| Compound | Space group | System | Functional | Remark | Result |
|---|---|---|---|---|---|
| monoclinic Hf14SrSi9 | Cm, no. 8 | closely spaced impurity pair | HSE06 | doubtful: it includes the strain energy of another functional's geometry | E(pair) − E(isolated defects) -0.468 eV |
| monoclinic ordered ZrGe0.5Si0.5O4 | P2/m, no. 10 | - | PBEsol | - | effective mass of electrons 0.47 m_0 |
| orthorhombic PtCaP | Pmc2_1, no. 26 | - | r2SCAN+D3(BJ) | - | cell volume per atom 19.4 Å3/atom |
| rhombohedral PtBa2 | R-3m, no. 166 | - | TM | - | average DOS within approximately ±0.2 eV of the Fermi level 0.547 states/eV per atom; average v_F 4.139 10⁵ m/s |
| rhombohedral PtTe | R-3m, no. 166 | vanadium substitutional on Pt, substituted fraction x = 1/14 | r2SCAN | - | average DOS within approximately ±0.4 eV of the Fermi level 0.459 states/eV per atom |
| monoclinic MoZnO4 | P2/c, no. 13 | Mg substitutional on Mo, substituted fraction x = 1/4 | HSE06 | doubtful: it includes the strain energy of another functional's geometry | ΔE_sub 7.99 eV |
| tetragonal Al2AuPtCa | P4/nmm, no. 129 | neutral Ca vacancy, 30-atom simulation cell | HSE06 | - | average DOS within approximately ±0.4 eV of the Fermi level 0.420 states/eV per atom |
| rhombohedral Mo2TaTi2 | R-3m, no. 166 | - | PBEsol | - | average DOS within approximately ±0.2 eV of the Fermi level 1.160 states/eV per atom |
| monoclinic BiBa4TeO | P2_1/m, no. 11 | neutral Bi vacancy, 28-atom simulation cell | r2SCAN | - | mean outward relaxation of the nearest neighbours around the defect -0.010 Å; maximum displacement of a host atom from its unrelaxed position 0.255 Å |
| hexagonal Pd3Nb | P6_3/mmc, no. 194 | - | PBEsol | - | ΔH_f -0.44 eV/atom |
| monoclinic WTi2CaO8 | C2/m, no. 12 | (100) slab, 10.5 Å thick film | r2SCAN | - | surface energy 0.62 J/m² |
| orthorhombic Ti13Si3 | Pmm2, no. 25 | neutral Ti vacancy (site 7 of 9), 32-atom cell, Si-rich growth conditions | HSE06 | doubtful: it includes the strain energy of another functional's geometry | E_f 1.24 eV |
| rhombohedral BiGaTe2 | R-3m, no. 166 | S substitutional on Te, substituted fraction x = 1/14 | r2SCAN | doubtful: the k-mesh, or the interpolation on it, may be too coarse | length of lattice vector c 22.21 Å; ΔV/V (per-atom volumes) -0.609 % |
| monoclinic Nb9Ta2 | C2/m, no. 12 | neutral Nb vacancy (site 3 of 5), 33-atom simulation cell | HSE06 | - | average DOS within approximately ±0.4 eV of the Fermi level 1.127 states/eV per atom |
| InAlSe3 | R3m | - | HSE06+D3(BJ) | - | effective mass of electrons 0.15 m_0 |
| trigonal Al3IrHf3Si2 | P31m, no. 157 | Sb substitutional on Si, substituted fraction x = 1/6 | LDA | - | average DOS within approximately ±0.4 eV of the Fermi level 0.621 states/eV per atom |
| famatinite-type Cu3AsSe4 | - | Ru substitutional on Cu (site 2 of 2), substituted fraction x = 1/12 | r2SCAN+SOC | doubtful: it includes the strain energy of another functional's geometry | ΔE_sub 0.87 eV |
| cubic ScNaCs2H6 | Fm-3m, no. 225 | (110) slab, 9.4 Å thick film | HSE06 | - | calculated E_g 3.89 eV |
| trigonal Nb3TiC2As2 | P3m1, no. 156 | Zr substitutional on Ti, substituted fraction x = 1/4 | PBEsol | - | average DOS within approximately ±0.4 eV of the Fermi level 0.310 states/eV per atom |
| Ca2Pb4Te2Se3S | Pmmm | - | r2SCAN-L | doubtful: it includes the strain energy of another functional's geometry | ΔH_f -1.07 eV/atom |
| monoclinic Hg4Cd3STe6 | Cm, no. 8 | - | PET-MAD-S 1.6 (machine-learned potential) | - | G_H 12.99 GPa; Young's modulus (Voigt–Reuss–Hill average) 35.20 GPa; ν_VRH 0.355 |
| SiC | - | sheet | r2SCAN | - | IP 5.18 eV |
| orthorhombic Ag5Pd3 | Cmmm, no. 65 | neutral Pd vacancy (next to 10 Ag and 2 Pd), 32-atom cell, Ag-rich growth conditions | HSE06 | doubtful: it includes the strain energy of another functional's geometry | E_f 0.79 eV |
| tetragonal Cr4V5 | I4/mmm, no. 139 | (110) slab, 18.4 Å thick film | PBEsol | - | work function φ 4.90 eV |
| trigonal In3AuNi2Y3 | P31m, no. 157 | neutral interstitial O, 27-atom simulation cell | r2SCAN+rVV10 | - | average DOS within approximately ±0.4 eV of the Fermi level 0.547 states/eV per atom |
| orthorhombic MgPb2F6 | Fmmm, no. 69 | - | LDA | - | calculated E_g 4.47 eV |
| monoclinic Zn3SbI3 | Pm, no. 6 | - | PBEsol | - | calculated largest gap near E_F 0.965 eV; calculated E_LUMO − E_HOMO 0.965 eV |
| tetragonal ZnRh5Fe4 | P4/mmm, no. 123 | (110) slab, 8.4 Å thick film | r2SCAN | - | ⟨d_NN⟩ 2.530 Å; slab thickness d between the centres of the outermost atoms 6.578 Å; smallest interatomic separation 2.470 Å |
| SrMn2F6 | P-31m | (10-11) surface, 10.5 Å film | HISS | - | net spin moment 1.11 μ_B/atom |
| tetragonal CuNiZrSi2 | I-4m2, no. 119 | (100) slab, 3.7 Å thick film | r2SCAN | - | work function φ 3.94 eV |
| orthorhombic Zn3AgBa2Sb4 | C222, no. 21 | Ge substitutional on Sb (site 1 of 3), substituted fraction x = 1/12 | r2SCAN | - | lattice parameter a 7.035 Å; b-axis lattice constant 7.078 Å; length of lattice vector c 10.56 Å; average nearest-neighbor distance at the 4-coordinate dopant site 2.601 Å; ΔV/V (per-atom volumes) -1.456 % |
| perovskite InBiO3 | Pna2_1, no. 33 | (010) slab, 8.4 Å thick film | HSE06 | - | ⟨d_NN⟩ 2.089 Å; slab thickness d between the centres of the outermost atoms 7.245 Å; smallest interatomic separation 2.012 Å |